First-principles data

When a N self-interstitial in cubic boron nitride (F$\bar{4}$3m) (charge 0, spin 1/2, about D2 symmetry, nucleus: B with 4 N at 1.54 to 1.58 Å, 2.5 Å from the atom with the most spin, mean of 4 alike) is calculated with PBEsol on HSE06 geometries, the isotropic ¹¹B hyperfine coupling a is 0.87 MHz, the axial ¹¹B hyperfine coupling b (A∥ = a + 2b) is 0.88 MHz, the quadrupole coupling eQVzz/h of ¹¹B is -0.25 MHz and the net spin on the atom (in its Voronoi cell) is 0.000 electrons.

We ran HSE on B on Al's site next to a vacancy of Al in wurtzite AlN (P63mc) (charge 0, spin 3/2, about C1 symmetry, nucleus: B with 4 N at 1.59 to 1.67 Å, part of the defect, 1.59 Å from the atom with the most spin) (remark: in a test radical the isotropic part was over 25% off the all-electron value) and found that its isotropic ¹¹B hyperfine coupling a is -7.66 MHz and its axial ¹¹B hyperfine coupling b (A∥ = a + 2b) is 0.89 MHz.

When B on Ga's site next to interstitial N in wurtzite GaN (P63mc) (charge +1, spin 1, about Cs symmetry, nucleus: B with 4 N at 1.60 to 1.65 Å, part of the defect, 1.61 Å from the atom with the most spin) is calculated with HSE (remark: in a test radical the isotropic part was over 25% off the all-electron value), the isotropic ¹¹B hyperfine coupling a is 16.4 MHz and the axial ¹¹B hyperfine coupling b (A∥ = a + 2b) is 5.04 MHz.

We ran HSE on B substituting for C in 4H-carborundum (4H polytype, charge +1, spin 1, on the quasi-cubic site of C, about Cs symmetry, nucleus: B with 4 Si at 1.93 to 2.01 Å, part of the defect and with the most spin) (remark: the ground state is unsure; in a test radical the isotropic part was over 25% off the all-electron value) and found that its isotropic ¹¹B hyperfine coupling a is 5.36 MHz and its axial ¹¹B hyperfine coupling b (A∥ = a + 2b) is -10.6 MHz.

When B on Si's site next to C on O's site in alpha-quartz SiO2 (P3221) (charge -1, spin 1, about C1 symmetry, nucleus: B with 3 O at 1.47 Å and 1 C at 1.59 Å, part of the defect, 1.59 Å from the atom with the most spin) is calculated with DD-PBE0 on HSE06 geometries, the isotropic ¹¹B hyperfine coupling a is -21.3 MHz, the axial ¹¹B hyperfine coupling b (A∥ = a + 2b) is 2.10 MHz, the quadrupole coupling eQVzz/h of ¹¹B is -1.06 MHz and the net spin on the atom (in its Voronoi cell) is 0.004 electrons.

We ran DD-PBE0 on HSE06 geometries on the P–B complex (P$_\text{Si}$–B$_\text{Si}$) in beta-trisilicon tetranitride (charge +1, spin 1/2, about C1 symmetry, nucleus: B with 4 N at 1.56 to 1.71 Å, part of the defect, 1.71 Å from the atom with the most spin) and found that its isotropic ¹¹B hyperfine coupling a is -14.7 MHz, its axial ¹¹B hyperfine coupling b (A∥ = a + 2b) is 1.77 MHz and its net spin on the atom (in its Voronoi cell) is -0.011 electrons.

When B substituting for Si in zircon-type hafnium orthosilicate (charge +1, spin 1, about C2v symmetry, nucleus: B with 4 O at 1.41 to 1.55 Å, part of the defect, 1.55 Å from the atom with the most spin) is calculated with r2SCAN on HSE06 geometries (remark: a lower, rearranged state exists; in a test radical the isotropic part was over 25% off the all-electron value), the isotropic ¹¹B hyperfine coupling a is -20.0 MHz and the axial ¹¹B hyperfine coupling b (A∥ = a + 2b) is -0.94 MHz.

When B on Si's site next to interstitial Si in diamond cubic Si (Fd-3m) (charge 0, spin 1/2, about Cs symmetry, nucleus: B with 4 Si at 1.98 to 2.14 Å, part of the defect and with the most spin) is calculated with r2SCAN on HSE06 geometries (remark: this charge is never the stable one; in a test radical the isotropic part was over 25% off the all-electron value), the isotropic ¹¹B hyperfine coupling a is 67.4 MHz and the axial ¹¹B hyperfine coupling b (A∥ = a + 2b) is 22.2 MHz.

When interstitial B in monoclinic hafnium dioxide (P2$_{1}$/c) (charge +2, spin 1/2, about C1 symmetry, nucleus: B with 3 O at 1.44 to 1.48 Å and 3 Hf at 2.60 to 2.71 Å, part of the defect and with the most spin) is calculated with DD-PBE0 on HSE06 geometries (remark: this charge is never the stable one), the isotropic ¹¹B hyperfine coupling a is 287 MHz, the axial ¹¹B hyperfine coupling b (A∥ = a + 2b) is 29.6 MHz and the net spin on the atom (in its Voronoi cell) is 0.497 electrons.

When B substituting for Si in orthorhombic disilicon dinitride oxide (Cmc2$_{1}$) (charge 0, spin 1/2, about C1 symmetry, nucleus: B with 1 O at 1.45 Å and 3 N at 1.56 to 1.70 Å, part of the defect, 1.7 Å from the atom with the most spin) is calculated with r2SCAN on HSE06 geometries (remark: in a test radical the isotropic part was over 25% off the all-electron value), the isotropic ¹¹B hyperfine coupling a is -13.1 MHz and the axial ¹¹B hyperfine coupling b (A∥ = a + 2b) is 1.27 MHz.

When the vacancy–B complex (Va$_\text{Si}$–B$_\text{Ge}$) in zinc blende Si$_{0.5}$Ge$_{0.5}$ (an ordered alloy, charge -1, spin 1, about C3v symmetry, nucleus: B with 3 Si at 2.04 Å, part of the defect, 4.22 Å from the atom with the most spin) is calculated with DD-PBE0 on HSE06 geometries (remark: the ground state is unsure), the isotropic ¹¹B hyperfine coupling a is -0.29 MHz, the axial ¹¹B hyperfine coupling b (A∥ = a + 2b) is -0.29 MHz, the quadrupole coupling eQVzz/h of ¹¹B is 3.60 MHz and the net spin on the atom (in its Voronoi cell) is 0.002 electrons.